DFT (r2SCAN) predicts that Li3MnPdO6 [C2] has a nearest neighbours (Mn–O) of 1.88 Å, a nearest neighbours (Pd–O) of 1.97 Å and a nearest neighbours (Li–O) of 2.00 Å. r2SCAN+rVV10 predicts that Br8 Ga2 Hg1 [C2/m] has a nearest neighbours (Ga–Br) of 2.29 Å and a nearest neighbours (Hg–Br) of 2.79 Å. DFT (r2SCAN) predicts that Rb2KMg2H7 [I4/mmm] has a nearest neighbours (Mg–H) of 1.98 Å, a nearest neighbours (K–H) of 2.84 Å and a nearest neighbours (Rb–H) of 2.89 Å. DFT (r2SCAN) gives Al1 Ga8 Y2 [P4/mmm] a nearest neighbours (Ga–Al) of 2.60 Å, a nearest neighbours (Ga–Ga) of 2.77 Å and a nearest neighbours (Y–Ga) of 2.98 Å.